Crystal  Case  Method  Remark  Result
Pt(111)/a-ZrO2/Pt(111)  Zr atom (bonded to 6 O at 1.99 to 2.43 Å and 1 Pt at 3.26 Å; 2.9 Å into the amorphous ZrO2 from the electrode's outer plane) in a stack  LAK ΔSCF on r2SCAN geometries  atoms' shifts narrowly missed their lab check; one small model of the interface; the oxide's binding energies are probably too high  Fermi-referenced Zr 3d binding energy of the solid minus the vacuum-referenced value for ZrF4 gas -9.98 eV
amorphous SiO2 with an amorphous ZrO2 overlayer  mean line of the regular Zr atoms inside the amorphous ZrO2 in a stack  HSE06 ΔSCF  one small model of the interface  Zr 3d XPS chemical shift relative to the free ZrF4 molecule (solid referred to the valence band edge of amorphous ZrO2, molecule to the vacuum level) -11.93 eV